We ran r2SCAN+D3(BJ) on a 2D sheet of ordered W0.5Mo0.5Te2 (Cm) (1-layer) and found that its electron affinity χ is 3.77 eV. We ran MEAM (force field) on the (110) surface of CoFe (Pm-3m) (7.8 Å film) and found that its E_surf is 2.46 J m-2. When W3Si2Ge4 (Fmm2) is calculated with r2SCAN, the N(E) within ~0.4 eV of E_F is 0.185 states/eV per atom. We ran r2SCAN on the (010) surface of Pt5NiGe3Si (Amm2) (6.9 Å thick film) and found that its E_surf is 1.25 J m-2. We ran PBE+D3(BJ) on a sheet of InGaSSe (R3m) (2 layers) (remark: doubtful) and found that its electron affinity χ is 4.96 eV. We ran HSE06@PBE on a 2D sheet of WMoS3Se (Cm) (2 monolayers) (remark: doubtful) and found that its ionisation energy is 5.84 eV. We ran LDA on a N-for-C substitution in TiNbAlC (P-6m2) (doped with 12.5% nitrogen) and found that its N(E) within ~0.4 eV of E_F is 0.369 states/eV per atom. When tetradymite-type Bi2Te2Se (R-3m) is calculated with PBE+D3(BJ) (remark: doubtful: the gap is so narrow that the bands may be crossed or inverted), the computed E_g^dir is 0.047 eV. When Bi2Te2Se (R-3m) is measured, the band gap is 0.3 eV (n-type). We ran r2SCAN on a neutral Al monovacancy (12-fold site) in LuThAl6 (P-6m2) (periodic cell with 24 atoms) and found that its N(E) within ~0.4 eV of E_F is 0.344 states/eV per atom. We ran PBEsol on the (0001) surface of silver (R-3m) (7.3 Å thick film) (remark: doubtful: it includes the strain energy of another functional's geometry) and found that its E_surf is 1.03 J m-2. As measured, Ag (Fm-3m) has a mean surface energy of 1.14 J/m² (crystal-vapor). We ran PBE on the neutral H interstitial in TaNbN (P31m) (periodic cell with 27 atoms) and found that its displacement d_max of the most displaced host atom is 0.027 Å. We ran LDA on a Pd-for-Cu substitution in RuNiCu2Al4 (Cmmm) (doped with 25% palladium) and found that its N(E) within ~0.4 eV of E_F is 0.373 states/eV per atom.